Simulation summary

corundum-type vanadium(III) oxide (space group R-3c, rhombohedral), iron substituting for vanadium, on 1 of 16 sublattice sites | DFT (PBEsol) (remark: doubtful) | density of states within about 0.4 eV of the Fermi level: 0.519 states/eV per atom | spin polarisation near the Fermi level: 31.33 % | net spin moment of the cell: 12.97 μB | largest spin moment on one atom: 2.942 μB
Pd6Ag2B (space group Fm-3m, cubic) | r2SCAN meta-GGA (remark: doubtful) | density of states within about 0.4 eV of the Fermi level: 0.439 states/eV per atom
TaSi2 (space group P3212), Y substituting for Ta, 1 in 9 | r2SCAN+SOC | density of states within about 0.4 eV of the Fermi level: 0.252 states/eV per atom
Ni6AuZn5 (space group P2/m, monoclinic), neutral zinc vacancy (next to 2 Au, 8 Ni and 2 Zn), supercell of 24 atoms | HSE06 hybrid DFT | density of states within about 0.4 eV of the Fermi level: 0.300 states/eV per atom
Pt5S3Se6Te (space group P3m1), neutral S interstitial, 45-atom cell | r2SCAN+D3(BJ) | density of states within about 0.4 eV of the Fermi level: 0.219 states/eV per atom
Hf2RuAl3 (space group R-3m), neutral Al-on-Hf antisite, 24-atom cell | MN15-L | density of states within about 0.4 eV of the Fermi level: 0.670 states/eV per atom
V3Mo4 (space group R-3, rhombohedral) | r2SCAN+SOC | density of states within about 0.4 eV of the Fermi level: 0.722 states/eV per atom
Ti3Nb2Ge3 (space group P63/mcm, hexagonal) | DFT (PBEsol) | density of states within about 0.4 eV of the Fermi level: 0.730 states/eV per atom